[SevenNet-0 (machine-learned potential)] AgInGa₄TeS₃Se₄ (Cm, No. 8): enthalpy of formation = -0.5 eV per atom
[HSE06] NiCN₂ (R3̄m, No. 166): enthalpy of formation = -0.1 eV per atom
[r²SCAN-L] YPd₆Ga (P4/mmm, No. 123) (remark: doubtful: it includes the strain energy of another functional's geometry): enthalpy of formation = -0.6 eV per atom
[optB88-vdW] In₃B₂P₂Sb₃ (R3m, No. 160) (remark: doubtful: it includes the strain energy of another functional's geometry): enthalpy of formation = 0.4 eV per atom
[SCAN] MgCdSe₂ (P4̄m2, No. 115) (remark: doubtful: it includes the strain energy of another functional's geometry): enthalpy of formation = -1.1 eV per atom
[WC] LaPdCu2 (R3m): enthalpy of formation = -0.3 eV per atom
[PET-OMat-S (machine-learned potential)] Ni₂B (P6₃/mmc, No. 194): enthalpy of formation = -0.1 eV per atom [observed: Ni2B (tetragonal, I4/mcm): formation enthalpy -63.8 kJ/mol (298 K)]
[PET-OMAD-S (machine-learned potential)] BaAgAuS₂ (Cmme, No. 67): enthalpy of formation = -0.9 eV per atom
[HSE06] Ca₃SnF₂ (Cmcm, No. 63): enthalpy of formation = -2.4 eV per atom
[HSE06] B₅N₂P₂As (I4̄m2, No. 119): enthalpy of formation = -0.2 eV per atom
[HSE06] CoAgSn₄ (P4/mmm, No. 123): enthalpy of formation = 0.2 eV per atom
[SCAN] Al3In3P4As2 (P3m1) (remark: doubtful: it includes the strain energy of another functional's geometry): enthalpy of formation = -0.5 eV per atom
[PET-MAD-S 1.6 (machine-learned potential)] Ag3VS2Te2 (Cmm2): enthalpy of formation = -0.4 eV per atom
[PBEsol] AuGa₅ (P6̄2m, No. 189): enthalpy of formation = 0.0 eV per atom
[rMS-RPBEl] AuAg₂Zn (P4/mmm, No. 123): enthalpy of formation = -0.1 eV per atom
[SCAN+rVV10] TiNbGaC (P-3m1): enthalpy of formation = -0.8 eV per atom